formula & symmetry & system & functional & remark & result \\
\hline
wurtzite AlN with Ga on 83.3% of the cation sites & - & stress-free, one quasi-random Ga40Al8N48 cell & hybrid DFT (HSE06) & the same calculation in r2SCAN+rVV10 missed its lab check & piezoelectric coupling coefficient k$_{t}$^2 2.1 % \\
cubic GaSb (gallium(III) antimonide) & F$\bar{4}$3m, cubic & (110) antiphase boundary, under 2% tensile biaxial strain in the plane & LDA on r2SCAN geometries & not checked against measurements & fault energy per unit area 163 mJ/m² \\
Ru_Al at the Σ3 (112)[1$\bar{1}$0] STGB in CsCl-type NiAl & - & one solute atom per 0.80 nm² & DFT (r2SCAN) & not checked against measurements; a lower, rearranged form isn't counted & solute-induced change in the work of separation per solute atom in the Rice-Wang model, lowest-energy site on either fracture surface (negative = embrittling) 0.08 eV; change in work of separation per unit area (solute at its most stable site on either fracture surface) 0.02 J/m^2; E$_{seg}$^FS (substitutional in bulk NiAl → lowest-energy site on either fracture surface, negative = bound) -0.47 eV \\
beta-Si3N4 & P63/m & interstitial Mn & hybrid DFT (HSE06) & a lower state may be missing; this method missed its lab check on levels & full width at half maximum of the emission band at 300 K for electron capture at charge +2 0.55 eV \\
the gas-phase ligand exchange TaBr5 + AlCl3 → TaBr4Cl + AlBrCl2 & - & - & PW6B95-D3(BJ)//ωB97X-D3(BJ) & not checked against measurements & 298 K reaction enthalpy -0.3 kJ/mol \\
low-density a-InGaZnO$_{4}$ model with ρ = 5.53 g·cm⁻³ & - & O atom (bonded to 2 In, 1 Ga and 1 Zn; 3.10 Å from the defect) at an O vacancy (charge +2; the missing O was bonded to 1 In, 1 Ga and 1 Zn; nearest metals Zn at 2.4 Å, In at 2.5 Å, Ga at 2.7 Å, Zn at 3.0 Å and In at 3.2 Å) & LAK on r2SCAN geometries & such values missed their lab check; a learned potential made the glass & oxygen-17 quadrupolar coupling C_Q -2.85 MHz \\
amorphous SiO$_{2}$ with a methylated surface, used as a model of SiOCH, having 2.8 Si-CH$_{3}$ and 1.4 OH per square nanometer & - & ethanethiol adsorbed, 1.45 nm² cell & r2SCAN+rVV10 & one patch of a glass that a learned potential made; the slab may have a lower form & change in the surface-normal dipole moment per cell on adsorption, positive if its positive end is on the vacuum side -0.17 e Å; zero-point energy (ZPE) contribution to the adsorption energy 0.03 eV; ΔS$_{ads}$ (harmonic, 250 °C, 1 bar) -149 J/(mol K) \\
Si$_{2}$H$_{6}$ on Si-terminated tetragonal WSi$_{2}$(112) & - & - & detailed balance with unit sticking on r2SCAN+rVV10//rev-vdW-DF2 & the same calculation in rev-vdW-DF2 missed its lab check on binding energies & log10 k$_{des}$(200 °C) in s⁻¹ 11.5; log10 k$_{des}$(300 °C) in s⁻¹ 12.0; log10 k$_{des}$(400 °C) in s⁻¹ 12.4 \\
the aqueous cleavage of the Si-O bond of Si(CH3)3-OSi(CH3)2(OSi(CH3)3) by OH⁻ & - & 3 further explicit waters, etchant at 1 mol/L, associative path & ωB97M-V/C-PCM//B3LYP-D4 & this method missed its lab check; the change with temperature is unreliable & log10 of the pseudo-first-order Eyring rate constant per bond in s⁻¹ at 80 °C and 1 mol/L etchant -1.5 \\
tetragonal (P42/nmc) phase of Hf$_{0.5}$Zr$_{0.5}$O$_{2}$ doped with Ca on 3.12% of cation sites, with 1.56% of the O sites vacant for charge compensation & - & clamped to the polar phase's (111) plane at +1% biaxial strain, in its own lowest orientation, one quasi-random Zr16Hf15CaO63 cell & DFT (LDA) & not checked against measurements & min(a$_{pc}$, b$_{pc}$, c$_{pc}$) 5.038 angstrom; intermediate edge length of the pseudocubic cell 5.039 angstrom; longest cell edge in the pseudocubic setting 5.134 angstrom \\
O vacancy decorated with 2 H atoms near the amorphous Al$_{2}$O$_{3}$/amorphous InGa$_{3}$Zn$_{2}$O$_{8}$ interface & - & 0.8 Å into the amorphous InGa3Zn2O8 from interface 2 & TASK & one site in one model; shallow levels aren't counted; the passivant doesn't stay bonded at the defect & stable defect charge at E$_{F}$ − E$_{V}$ = 0, with E$_{V}$ that of a-InGa$_{3}$Zn$_{2}$O$_{8}$ 4 e; defect charge state with the Fermi level at the conduction band edge of amorphous InGa$_{3}$Zn$_{2}$O$_{8}$ 2 e \\
diamond-cubic Ge & Fd-3m & K on Ge's site & DD-RSH-CAM & an unsure finite-size correction; a charge may not be stable; not converged with the cell's size; spin-orbit coupling matters here, and is left out; this method missed its lab check & (2-/1-) double acceptor level above the valence band 0.49 eV; (2-/1-) double acceptor level below the conduction band 0.22 eV; (3-/2-) triple acceptor level above the valence band 0.64 eV; (3-/2-) triple acceptor level below the conduction band 0.07 eV \\
CCN* → CN* + C* on Al-terminated RuAl(100) & - & - & optB88-vdW//rev-vdW-DF2 & the same calculation in rev-vdW-DF2 missed its lab check & forward barrier E$_{a}$,fwd, referenced to the adsorbed reactant 1.81 eV \\
amorphous indium-gallium oxide (1:5 In:Ga) & - & Ga atom (bonded to 4 O; 3.41 Å from the defect) at an O vacancy (charge 0; the missing O was bonded to 3 Ga; nearest metals Ga at 1.5 Å, Ga at 1.6 Å, Ga at 2.3 Å, In at 3.1 Å and Ga at 3.4 Å) & DFT (r2SCAN) & not checked against measurements; a learned potential made the glass; with the core hole its sign may differ & Ga 1s BE shift (initial state only) vs. mean Ga BE of the defect-free film 0.12 eV; initial-state gallium 1s core-electron binding energy minus that of the same atom without the defect 0.17 eV \\
amorphous TiO$_{2}$ surface bearing 4.1 OH groups per nm² & - & reaction O-[C6H11]* + MoCl5 → O-MoCl4* + [C6H11]Cl at a full inhibitor layer of 3-hexyne (bound by hexyne + H* → C6H11*; 2.7 per nm²), 1.46 nm² cell, gas at 10 Pa & transition-state theory on r2SCAN+rVV10 & not checked against measurements; an unconfirmed saddle; one patch of a glass that a learned potential made; with estimated vibrations & base-10 logarithm of the Arrhenius A factor for reaction from the adsorbed precursor state in s⁻¹ at 400 °C 13.2; log10 of the first-order rate constant for reaction of the adsorbed species, in s⁻¹, at 400 °C 3.1 \\
CH$_{3}$N(CH$_{2}$)CCH$_{2}$ adsorbate on NiSi$_{2}$(111), Si-terminated & - & - & rev-vdW-DF2 & - & minimum adsorbate–surface C–Si distance 1.89 angstrom; minimum adsorbate–surface C–Ni distance 2.08 angstrom; C–C bond distance in the adsorbate 1.53 angstrom; maximum C–N bond distance in the adsorbate 1.46 angstrom \\
cyclo[CCH(O)CH$_{2}$CH$_{2}$CCHCHCH]* on Rh(111) & - & - & rev-vdW-DF2 & - & minimum adsorbate–surface O–Rh distance 1.98 angstrom; minimum adsorbate–surface C–Rh distance 2.04 angstrom; adsorbate O–C bond length 1.41 angstrom; maximum C-C bond length within the adsorbate 1.55 angstrom \\
amorphous mixed oxide of indium, gallium and zinc in the atomic proportions 1:3:2 & - & Zn atom (bonded to 4 O; 3.19 Å from the defect) at interstitial H (charge -1; as a hydroxyl; nearest metals Zn at 2.2 Å, Ga at 2.5 Å, Ga at 2.7 Å, In at 2.8 Å and Ga at 3.0 Å) & LAK on r2SCAN geometries & such values missed their lab check; a learned potential made the glass; it may ionize in a larger cell; metals trap two of the electrons, and in HSE06 such forms are almost never as stable as charge +1; includes a lasting rearrangement of the glass & ⁶⁷Zn quadrupole coupling constant (C_Q) 27.2 MHz \\
parallel bilayer of boron phosphide on MoS2 in AbA Bc stacking & - & sites lettered from the bottom, anions in capitals, strained to a common lattice & DFT (LDA) & not checked against measurements & energy of the valence band top measured from the vacuum level above -5.303 eV; CBM vs. vacuum (top surface) -4.611 eV \\
gaseous Mo(O)HCl & - & name: chlorohydridooxomolybdenum & binary-encounter-Bethe (BEB) theory on Hartree-Fock orbitals with an ωB97M-V threshold & not checked against measurements; Hartree-Fock's electronic state may differ from DFT's & Maxwell-averaged electron ionisation rate coefficient ⟨σv⟩ at T$_{e}$ = 2 eV 1.5e-16 m³/s; Maxwell-averaged electron ionisation rate coefficient ⟨σv⟩ at T$_{e}$ = 3 eV 1.4e-15 m³/s; Maxwell-averaged electron ionisation rate coefficient ⟨σv⟩ at T$_{e}$ = 5 eV 1e-14 m³/s; Maxwell-averaged electron ionisation rate coefficient ⟨σv⟩ at T$_{e}$ = 10 eV 5.8e-14 m³/s \\
P substituting for Ru at the metastable form of the coincidence interface of RuAl(110) with O-terminated α-quartz SiO2(0001) & - & one solute atom per 1.26 nm², matched at 10:6 surface cells, rotated by 0°, SiO2 strained by 1.1% and -1% & DFT (r2SCAN) & this method missed its lab check; an idealized interface, with no sites tried inside the SiO2; the partner has distorted; the clean interface may be only metastable; the host has moments that may be an artifact; the interface was relaxed in a higher electronic state; the conductor would break within itself first; the fracture surfaces are metastable; the bare oxygen-rich face may have a lower form & Rice-Wang ΔW$_{sep}$ per solute, solute retained on the cleaved RuAl surface (< 0 embrittling) -0.08 eV; solute effect on work of separation, ΔW$_{sep}$ per unit area, solute on the RuAl cleavage surface -0.01 J/m^2 \\
Mo(OH)F$_{4}$(a) → MoOF$_{4}$(a) + H(a) on the Mo(110) facet & - & - & r2SCAN+rVV10//rev-vdW-DF2 & the same calculation in rev-vdW-DF2 missed its lab check & forward barrier E$_{a}$,fwd, referenced to the adsorbed reactant 1.07 eV \\
α-aluminum(III) oxide & R$\bar{3}$c, rhombohedral & tin substitutional on aluminum ($\mathrm{Sn_{Al}}$), charge -1, no free-carrier scattering, 1e20 defects/cm³, averaged over directions & r2SCAN + T-matrix and Boltzmann transport & this method missed its lab check on dopants that give free carriers; the defect's scattering is probably a little low; may not be converged in the phonon mesh & lattice contribution to thermal conductivity at 300 K including boundary scattering with L$_{b}$ = 20 nm 10.3 W/mK; lattice contribution to thermal conductivity at 300 K including boundary scattering with L$_{b}$ = 100 nm 15.5 W/mK; lattice contribution to thermal conductivity at 300 K including boundary scattering with L$_{b}$ = 1000 nm 21.8 W/mK \\
dimerized Si(100) (2×1) carrying 0.8 F atoms/nm² on former OH sites of an adlayer of one OH and one H per dimer, with all OH lined up on one side of the row & - & recoil ejection of F from the surface, kick along the outward normal to the F atom, which has 1 F-Si bond to the surface and lies 0.59 Å below the highest atom, 1.18 nm² cell at 0 K, one trajectory after a recoil of 6.737 eV & r2SCAN molecular dynamics & - & potential energy change ΔV at 6.8 fs along the trajectory 1.49 eV; potential energy change ΔV at 14.87 fs along the trajectory 3.08 eV; potential energy change ΔV at 23.87 fs along the trajectory 4.15 eV; potential energy change ΔV at 34.37 fs along the trajectory 4.89 eV; potential energy change ΔV at 49.37 fs along the trajectory 5.40 eV; potential energy change ΔV at 64.37 fs along the trajectory 5.49 eV \\